Computed values

We ran PBEsol on BaBrI in F-43m (at 2 GPa) and found that its volume per atom is 38.7 Å3/atom.
When Sr₂BiTaO₆ in P4/mmm is calculated with PBE, the volume per atom is 15.6 Å3/atom.